## Y2Ni2Sn(010) (space group Immm), 11.1 Å film
r²SCAN results
surface energy γ: 1.3 J/m²

## VPd5 (space group Cmmm), (010) surface, 5.7 Å film
PET-OMat-S (machine-learned potential) results
surface energy γ: 1.4 J/m²

## RuCo2Ni2Al5(010) (space group Amm2), 4.0 Å film
GGA-PBEsol results
surface energy γ: 2.3 J/m²

## Mg2C3 (space group Pnnm), (100) surface, 13.2 Å film
PBEsol+D3(BJ) results
remark: doubtful: it includes the strain energy of another functional's geometry
surface energy γ: 1.7 J/m²

## BaLa8Ir4(110) (space group C2/m), 8.2 Å film
HSE results
remark: doubtful: it includes the strain energy of another functional's geometry
surface energy γ: 0.8 J/m²

## HfTaMn2(110) (space group P4/mmm), 8.7 Å film
r²SCAN results
remark: doubtful: it includes the strain energy of another functional's geometry
surface energy γ: 2.3 J/m²

## tetragonal YC2(001) (space group I4/mmm), 6.1 Å film
DFT-LDA results
remark: doubtful: it includes the strain energy of another functional's geometry
surface energy γ: 1.3 J/m²

## LaRhPdP2(100) (space group P4/nmm), 4.2 Å film
r2SCAN+SOC results
surface energy γ: 1.2 J/m²

## FrLuSe2(11-20) (space group R-3m), 4.1 Å film
HSE results
surface energy γ: 0.3 J/m²

## ScAgAs2(100) (space group P4/nmm), 9.6 Å film
PET-OMat-S (machine-learned potential) results
surface energy γ: 1.0 J/m²

## Ba2PbF6(001) (space group Immm), 6.4 Å film
r²SCAN results
surface energy γ: 0.5 J/m²

## RuSn4(110) (space group Ccce), 8.2 Å film
PET-OMAD-S (machine-learned potential) results
surface energy γ: 0.8 J/m²

## YMn2Ga4(101) (space group I4/mmm), 12.1 Å film
r²SCAN results
surface energy γ: 1.0 J/m²

## KRhSe2 (space group R-3m), (11-20) surface, 9.6 Å film
PET-MAD-S 1.6 (machine-learned potential) results
surface energy γ: 0.8 J/m²

## SrPt3Si2 (space group P63/mmc), (10-10) surface, 10.9 Å film
r²SCAN results
surface energy γ: 1.5 J/m²

## YLuO3 (space group R3c), (11-20) surface, 11.4 Å film
HSE results
surface energy γ: 1.4 J/m²

## In2Te3(0001) (space group R-3c), 10.0 Å film
BLYP results
remark: doubtful: it includes the strain energy of another functional's geometry
surface energy γ: -0.1 J/m²

## Ti2RuSi2(100) (space group P4/mbm), 6.1 Å film
GGA-PBEsol results
surface energy γ: 2.5 J/m²

## AgCl(100) (space group P4_2/mnm), 3.5 Å film
PET-OMat-S (machine-learned potential) results
surface energy γ: 0.1 J/m²

## MgHf2Ni4Al (space group P-3m1), (10-10) surface, 10.7 Å film
HSE results
remark: doubtful: it includes the strain energy of another functional's geometry
surface energy γ: 2.3 J/m²

## BaGeP2 (space group I-42d), (110) surface, 10.2 Å film
r2SCAN+SOC results
remark: doubtful: it includes the strain energy of another functional's geometry
surface energy γ: 0.5 J/m²

## Pd2AuZn (space group Fm-3m), (110) surface, 8.8 Å film
HSE results
remark: doubtful: it includes the strain energy of another functional's geometry
surface energy γ: 1.1 J/m²

## PbHfO3(110) (space group C2/m), 7.5 Å film
r²SCAN results
surface energy γ: 0.6 J/m²

## Sr3Mg2Al4(110) (space group C2/m), 8.8 Å film
r²SCAN results
remark: doubtful: it includes the strain energy of another functional's geometry
surface energy γ: 0.5 J/m²

## NiSbO2(110) (space group C222_1), 8.8 Å film
TM results
remark: doubtful: it includes the strain energy of another functional's geometry
surface energy γ: 0.5 J/m²

## ordered Cd0.6Zn0.4S0.4Te0.6(11-20) (space group R3m), 4.3 Å film
GAM results
remark: doubtful: it includes the strain energy of another functional's geometry
surface energy γ: 0.1 J/m²

## AuAsO4(100) (space group I-4), 9.0 Å film
r2SCAN+D3(BJ) results
surface energy γ: 0.6 J/m²

## Cu2Al(001) (space group Cmcm), 4.2 Å film
r²SCAN results
surface energy γ: 1.3 J/m²

## Cr2Ag2SbS6(010) (space group C2/m), 5.4 Å film
HSE results
surface energy γ: 0.6 J/m²

## SrPd2Ga (space group P63/mmc), (10-10) surface, 7.5 Å film
SOGGA results
remark: doubtful: it includes the strain energy of another functional's geometry
surface energy γ: 1.3 J/m²

## ZrIn3(100) (space group I4/mmm), 4.2 Å film
r²SCAN results
surface energy γ: 1.2 J/m²

## Co (space group Fm-3m), (111) surface, 6.0 Å film
DFT-LDA results
surface energy γ: 2.8 J/m²
lab value: Co (Fm-3m): mean surface energy = 2.282 J/m² (high temperature, near melting point)